Simulation summary

BaSnS3 in Pnma, (001) surface, 7.3 Å film; HSE06; computed E$_{gap}$: 2.04 eV
CdZn$_{6}$O$_{7}$ in C2, no. 5; PBEsol+D3(BJ); computed largest spacing between adjacent energy levels near the Fermi level: 0.514 eV; computed gap between the highest occupied and lowest unoccupied levels: 0.514 eV